Computed values

ωB97M-V//ωB97X-D3(BJ) run on gas-phase dissociative electron attachment e⁻ + NiF(acac) → Ni(acac) + F⁻, acac: acetylacetonato (remark: not checked against measurements) finished: thermochemical threshold energy at 0 K = 1.30 eV
CCSD(T)//ωB97X-D3(BJ) run on gas-phase DI channel e⁻ + WSF2 → 2e⁻ + WF2⁺ + S (remark: not checked against measurements) finished: thermochemical threshold energy at 0 K = 13.90 eV
r2SCAN-D4//ωB97X-D3(BJ) run on gas-phase dissociative electron attachment e⁻ + GaMe2(CH2tBu) → GaMe2 + CH2tBu⁻ (remark: not checked against measurements) finished: thermochemical threshold energy at 0 K = 2.90 eV
PBE0-D3(BJ)//ωB97X-D3(BJ) run on dissociative electron attachment to gas-phase CBr3 yielding CBr2⁻ + Br (remark: not checked against measurements) finished: thermochemical threshold energy at 0 K = 0.51 eV
r2SCAN-D4//ωB97X-D3(BJ) run on dissociative electron ionisation of an isolated IrCl(PF3)2 molecule into IrCl(PF3)⁺, neutral PF3 and 2 outgoing electrons (remark: not checked against measurements) finished: thermochemical threshold energy at 0 K = 11.54 eV
B2GP-PLYP-D3(BJ)//ωB97X-D3(BJ) run on the gas-phase dissociative ionization e⁻ + YCl2(NEtMe) → YCl2 + NEtMe⁺ (rearranged) + 2 e⁻ (remark: not checked against measurements) finished: thermochemical threshold energy at 0 K = 8.96 eV
ωB97M-V//ωB97X-D3(BJ) run on dissociative electron attachment to gas-phase GeHBr yielding GeH⁻ + Br (remark: not checked against measurements) finished: thermochemical threshold energy at 0 K = 2.31 eV
ωB97M-V//ωB97X-D3(BJ) run on gas-phase dissociative electron attachment e⁻ + RuCpCl → RuCp⁻ + Cl (remark: not checked against measurements; a ground state's spin is unsure) finished: thermochemical threshold energy at 0 K = 4.37 eV
PBE0-D3(BJ)//ωB97X-D3(BJ) run on gas-phase dissociative electron attachment e⁻ + BMe(OH) → B(OH) + CH3⁻ (remark: not checked against measurements) finished: thermochemical threshold energy at 0 K = 2.69 eV
B2GP-PLYP-D3(BJ)//ωB97X-D3(BJ) run on gas-phase dissociative electron attachment e⁻ + BCl(NEtMe) → BCl + NEtMe⁻ (remark: not checked against measurements) finished: thermochemical threshold energy at 0 K = 3.19 eV
r2SCAN-D4//ωB97X-D3(BJ) run on gas-phase dissociative electron attachment e⁻ + 1-C4F8 → CF2CFCF2CF2⁻ + F, parent molecule: octafluoro-1-butene (remark: not checked against measurements) finished: thermochemical threshold energy at 0 K = 3.45 eV
ωB97M-V//ωB97X-D3(BJ) run on Al(NH2)2⁻ formation through loss of neutral NH2 in DEA to gaseous Al(NH2)3 (remark: not checked against measurements) finished: thermochemical threshold energy at 0 K = 3.58 eV
PBE0-D3(BJ)//ωB97X-D3(BJ) run on the gas-phase dissociative ionization e⁻ + ZrF(NMe2) → Zr(NMe2) + F⁺ + 2 e⁻ (remark: not checked against measurements; a ground state's spin is unsure) finished: thermochemical threshold energy at 0 K = 24.19 eV
B2GP-PLYP-D3(BJ)//ωB97X-D3(BJ) run on gas-phase dissociative electron attachment e⁻ + BMe(OH)2 → B(OH)2 + CH3⁻ (remark: not checked against measurements) finished: thermochemical threshold energy at 0 K = 4.45 eV
PBE0-D3(BJ)//ωB97X-D3(BJ) run on CoBr(CO)2⁻ formation through loss of neutral CO in DEA to gaseous CoBr(CO)3 (remark: not checked against measurements; a ground state's spin is unsure) finished: thermochemical threshold energy at 0 K = -0.79 eV
B2GP-PLYP-D3(BJ)//ωB97X-D3(BJ) run on gas-phase dissociative ionization e⁻ + As(tBu)Cl2 → AsCl2⁺ + tBu + 2 e⁻ (remark: not checked against measurements) finished: thermochemical threshold energy at 0 K = 11.09 eV